Formula; Space group; Case; Method; Remark; Result; experimental value
tetragonal MoCu2Ni; P4/mmm; -; HSE06; doubtful: a missing or small moment may come from starting with too little spin, or none; elastic stiffness coefficient c44 36.01 GPa; -
orthorhombic SrIrZn; Imma; -; r2SCAN; -; "electronic density of states near the Fermi level (within about 0.2 eV) 0.604 states/eV per atom; intraband plasma frequency ω_p (isotropic average) 3.336 eV; direction-averaged resistivity scaling figure of merit (ρ_0λ) 19.26 10⁻¹⁶ Ω m²"; -
zinc-blende AlN; -; -3% biaxial strain in the (001) plane; r2SCAN; -; "density 3.375 g/cm3; average nearest-neighbor distance ⟨d_NN⟩ 1.873 Å; shortest Al–neighbor distance in the first coordination shell 1.873 Å; longest Al bond length in the first coordination shell 1.873 Å; relative change in the (001) interplanar spacing 2.948 %"; unstrained AlN (P63mc): density = 3.23 g/cm³ (typical polycrystalline ceramic)
monoclinic CsKLi2ZrTe4; P2; -; PET-OMAD-S (machine-learned potential); -; incompressibility 13 GPa; -
hexagonal Y3Sc3AuSi2; P-62m; -; r2SCAN; -; volume 23.2 A^3/atom; -
rhombohedral Au2Cu3; R-3m; -; PBEsol; -; "basal-plane ρλ 10.21 10⁻¹⁶ Ω m²; ρλ along the c-axis 10.72 10⁻¹⁶ Ω m²; Poisson's ratio (Voigt–Reuss–Hill average) 0.366; longitudinal acoustic velocity (polycrystalline average) 3.985 km/s; transverse acoustic velocity v_T in polycrystalline form 1.831 km/s; Debye temperature from elastic wave velocities 251.4 K"; -
monoclinic Ta2AlC; Cm; -; PET-MAD-S 1.6 (machine-learned potential); -; volume 14.3 A^3/atom; -
Zr2CO; R-3m; at 6 GPa; PBEsol; -; "electronic density of states near the Fermi level (within about 0.2 eV) 0.291 states/eV per atom; Fermi velocity averaged over the Fermi surface 6.915 10⁵ m/s; intraband plasma frequency ω_p (isotropic average) 6.226 eV; bare in-plane plasma frequency ω_p,ab 7.017 eV; Drude plasma frequency for light polarized along c 4.218 eV; direction-averaged resistivity scaling figure of merit (ρ_0λ) 10.77 10⁻¹⁶ Ω m²"; -